DFT results

We ran r²SCAN+rVV10 with HSE06 band edges on B_W in 2H-WSe2 in P6_3/mmc (at the chemical-potential limit giving the lowest formation energy, Δμ(B) = -0.44 eV, Δμ(W) = -1.77 eV (elemental references)) (remark: not checked against measurements) and found that its formation energy with Fermi level at valence band top (charge +1) is 3.55 eV, its formation energy with Fermi level at valence band top (charge 0) is 3.54 eV, its formation energy with Fermi level at valence band top (charge -1) is 4.16 eV, its formation energy with Fermi level at valence band top (charge -2) is 5.22 eV, its formation energy with Fermi level at valence band top (charge -3) is 6.86 eV and its formation energy with Fermi level in mid gap is 3.41 eV.
We ran r²SCAN with HSE06 band edges on Na_Ta in orthorhombic Ta3N5 (occupying the 4c position with 6 neighbouring N at an average of 2.08 Å, chemical potentials -0.72 eV (Na) and -1.68 eV (Ta) measured from their elemental values) (remark: not converged with the cell's size; not checked against measurements) and found that its formation energy with Fermi level at valence band top (charge -1) is 7.51 eV.
We ran DFT-HSE06 on Au_Zr in ZrO2 in Pca2_1 (chemical potentials referenced to the elemental phases) (remark: a hybrid suits this metal reservoir poorly; not checked against measurements) and found that its formation energy with Fermi level at valence band top (charge -3) is 20.66 eV.
We ran r²SCAN+rVV10 with HSE06 band edges on N_As in In3AlAs4 in P-43m (atomically ordered alloy, growth limit most favourable to defect formation, nitrogen and arsenic chemical potentials of -2.13 and 0 eV, respectively, measured from the elements) (remark: not checked against measurements) and found that its formation energy with Fermi level at valence band top (charge 0) is 3.19 eV and its formation energy with Fermi level in mid gap is 3.19 eV.
We ran r²SCAN with HSE06 band edges on Ta_i in beta-Si3N4 (optimal growth conditions for doping, Ta at -0.8 eV on a chemical-potential scale where the pure element is 0) (remark: a lower state may be missing; not checked against measurements) and found that its formation energy with Fermi level at valence band top (charge +2) is 0.89 eV, its formation energy with Fermi level at valence band top (charge +1) is 4.02 eV, its formation energy with Fermi level at valence band top (charge 0) is 7.72 eV, its formation energy with Fermi level at valence band top (charge -1) is 12.91 eV and its formation energy with Fermi level in mid gap is 6.66 eV.
When Cr_Si in zincblende SiC (at the chemical-potential limit giving the lowest formation energy, Δμ(Cr) = -0.01 eV, Δμ(Si) = -0.59 eV (elemental references)) is calculated with r²SCAN with HSE06 band edges (remark: not checked against measurements), the formation energy with Fermi level at valence band top (charge +2) is 1.05 eV, the formation energy with Fermi level at valence band top (charge +1) is 1.20 eV, the formation energy with Fermi level at valence band top (charge 0) is 1.78 eV, the formation energy with Fermi level at valence band top (charge -1) is 4.46 eV and the formation energy with Fermi level in mid gap is 1.78 eV.
When B_O in rutile (TiO2) (chemical potentials referenced to the elemental phases) is calculated with DFT-HSE06 (remark: not checked against measurements), the formation energy with Fermi level at valence band top (charge +4) is -8.72 eV.
We ran r²SCAN with HSE06 band edges on P_i in wurtzite ZnO (optimal growth conditions for doping, P at -0.73 eV on a chemical-potential scale where the pure element is 0) (remark: a lower state may be missing; an unsure finite-size correction; the guest may have taken a host atom's site; not checked against measurements) and found that its formation energy with Fermi level at valence band top (charge +5) is -6.04 eV, its formation energy with Fermi level at valence band top (charge +4) is -4.09 eV and its formation energy with Fermi level in mid gap is 0.32 eV.
We ran r²SCAN with HSE06 band edges on P_O in zircon-type HfSiO4 (at the chemical-potential limit giving the lowest formation energy, Δμ(P) = 0 eV, Δμ(O) = -4.3 eV (elemental references)) (remark: not checked against measurements) and found that its formation energy with Fermi level at valence band top (charge +2) is -1.09 eV, its formation energy with Fermi level at valence band top (charge +1) is 1.48 eV, its formation energy with Fermi level at valence band top (charge 0) is 4.73 eV, its formation energy with Fermi level at valence band top (charge -1) is 8.82 eV and its formation energy with Fermi level in mid gap is 4.73 eV.
When Fe_i in h-BN in P6_3/mmc (optimal growth conditions for doping, Fe at 0 eV on a chemical-potential scale where the pure element is 0) is calculated with r²SCAN+rVV10 with HSE06 band edges (remark: a lower state may be missing; an unsure finite-size correction; not checked against measurements), the formation energy with Fermi level at valence band top (charge +2) is 0.10 eV.
We ran r²SCAN with HSE06 band edges on Sr_Hf in monoclinic HfO2 in P2_1/c (at the chemical-potential limit giving the lowest formation energy, Δμ(Sr) = -5.72 eV, Δμ(Hf) = -9.21 eV (elemental references)) (remark: not checked against measurements) and found that its formation energy with Fermi level at valence band top (charge +2) is 4.36 eV, its formation energy with Fermi level at valence band top (charge 0) is 4.75 eV, its formation energy with Fermi level at valence band top (charge -2) is 6.88 eV and its formation energy with Fermi level in mid gap is 1.19 eV.
We ran r²SCAN with HSE06 band edges on As_Ge in zincblende GeSi in F-43m (at the chemical-potential limit giving the lowest formation energy, Δμ(As) = -0.24 eV, Δμ(Ge) = 0 eV (elemental references)) (remark: not converged with the cell's size; not checked against measurements) and found that its formation energy with Fermi level at valence band top (charge 0) is 1.10 eV.
When Cd_Al in cubic AlAs (at the chemical-potential limit giving the lowest formation energy, Δμ(Cd) = -0.23 eV, Δμ(Al) = -1.15 eV (elemental references)) is calculated with r²SCAN with HSE06 band edges (remark: not checked against measurements), the formation energy with Fermi level at valence band top (charge 0) is 0.95 eV, the formation energy with Fermi level at valence band top (charge -1) is 1.46 eV and the formation energy with Fermi level in mid gap is 0.42 eV.
We ran r²SCAN+rVV10 with HSE06 band edges on interstitial Cu in AlSb in F-43m (in the growth that favours it most, with chemical potentials relative to the elements of -0.11 eV for Cu) (remark: a lower state may be missing; the guest may have taken a host atom's site; not checked against measurements) and found that its formation energy with Fermi level at valence band top (charge -1) is 3.17 eV.
We ran r²SCAN+rVV10 with HSE06 band edges + a hydrogenic model with r²SCAN's band mass on F_S in 1T-HfS2 (at the chemical-potential limit giving the lowest formation energy, Δμ(F) = -4.73 eV, Δμ(S) = -1.85 eV (elemental references)) (remark: not checked against measurements) and found that its formation energy with Fermi level at valence band top (charge 0) is 1.21 eV.
When Ni_Ge in Ge-I (at the chemical-potential limit giving the lowest formation energy, Δμ(Ni) = -0.52 eV, Δμ(Ge) = 0 eV (elemental references)) is calculated with r²SCAN with HSE06 band edges (remark: an unsure finite-size correction; not checked against measurements), the formation energy with Fermi level at valence band top (charge 0) is 1.75 eV, the formation energy with Fermi level at valence band top (charge -1) is 2.03 eV, the formation energy with Fermi level at valence band top (charge -2) is 2.65 eV and the formation energy with Fermi level in mid gap is 1.65 eV.